{"formula": "amorphous SiO2 with 4.1 OH per nm²", "case": "reaction O-H* + TaCl5 → O-TaCl4* + HCl at a full inhibitor layer of (dimethylamino)trimethylsilane (bound by SiMe3(NMe2) + H* → SiC3H9* + C2H7N; 2.8 per nm²), less one molecule per cell,, 1.45 nm² cell, gas at 10 Pa", "xc": "transition-state theory on HSE06-D3(BJ)//r2SCAN+rVV10", "remark": "not checked against measurements; one patch of a glass that a learned potential made; the slab has a lower form; with estimated vibrations", "Arrhenius activation energy of the reaction from the adsorbed state at 400 °C [eV]": 0.89, "log10 of the surface reaction rate constant relative to the adsorbed state, k in s⁻¹, T = 400 °C": 6.5, "decadic logarithm of the reverse reaction rate constant, k in s⁻¹, at 400 °C": 8.4, "activation energy from the local Arrhenius slope for gaseous product desorption at 400 °C [eV]": 0.25, "log10 of the desorption rate constant of the gaseous product in s⁻¹ at 400 °C": 12.3, "log10 of the probability of reaction per gas-surface collision at 400 °C": -4.0}
{"formula": "InGaZnO4 with an amorphous structure", "case": "Ga atom (neighbours O at 1.82, 1.82, 1.86 and 1.87 Å; nearest metal Zn at 3.05 Å; 2.47 Å from the defect) at interstitial H (charge +1; as a hydroxyl; nearest metals Ga at 2.5 Å, Zn at 2.5 Å, Zn at 2.5 Å, Zn at 2.6 Å and Ga at 3.0 Å)", "xc": "r2SCAN ΔSCF", "remark": "not checked against measurements; a learned potential made the glass; without the cell's charged background, about 0.2 eV higher per unit of positive charge", "Ga 2p core-level shift (CLS) from the mean Ga binding energy in the pristine film [eV]": 0.37}
{"formula": "reaction Ru(EtCp)(dmpd)* + O* → Ru(CH3C(CH)CHC(CH2)CH3)(EtCp)* + OH* on Ru(10-15)", "case": "dmpd: 2,4-dimethylpentadienyl", "xc": "rev-vdW-DF2", "remark": "this method missed its lab check; a lower minimum lies just before the saddle", "Ea relative to separately adsorbed reactants [eV]": 0.16}
{"formula": "monoclinic HfO2", "case": "oxygen vacancies, threefold O site, neutral, averaged over directions", "xc": "r2SCAN + T-matrix and Boltzmann transport", "remark": "this method missed its lab check; the host's anharmonic force constants fit less well than usual; a lower structure may have been missed; this charge state may not be the stable one", "300 K lattice thermal conductivity at a defect density of 1E17 cm-3 [W m⁻¹ K⁻¹]": 13.0, "lattice component of the thermal conductivity at 300 K with 1 × 10¹⁸ defects per cm³ [W m⁻¹ K⁻¹]": 13.0, "κ_lat(300 K) at a defect concentration of 1×10¹⁹ cm⁻³ [W m⁻¹ K⁻¹]": 12.8, "lattice thermal conductivity at 300 K for a defect concentration of 1 × 10²⁰ cm⁻³ [W m⁻¹ K⁻¹]": 11.5, "phonon heat conductivity for 1 × 10²¹ defects per cubic centimeter at 300 K [W m⁻¹ K⁻¹]": 7.32}
{"formula": "dimerized Si(100)-(2×1) slab with one Si–NH2 and one Si–H bond per dimer (all Si–NH2 on the same side of the row)", "case": "band of the rock of NH2 bonded to Si (4 modes per cell) at the reacting site before the step N-H* + HfCl4 → N-HfCl3* + HCl, 1.2 nm² cell", "xc": "rev-vdW-DF2", "ω_harm (intensity-weighted mean) [cm⁻¹]": 841}